DFT results

At the r²SCAN level, gallium antimonide (GaSb) in F-43m (stretched equally in all directions within (111), thickness unconstrained) shows a Ga-Sb bond length (most elongated bond) under a biaxial strain of 22% of 3.114 Å, a Ga-Sb bond length (most elongated bond) under a biaxial strain of 24% of 3.161 Å and a Ga-Sb bond length (most elongated bond) under a biaxial strain of 26% of 3.207 Å.